Simulation summary

According to r2SCAN, for the best-conducting or the mean polarisation, AuIn2La3 in P-3m1 (remark: above a zero of ε1 at 4.11 eV that is too damped to count) has an energy of the lowest plasmon for the best-conducting or the mean polarisation of 11.36 eV.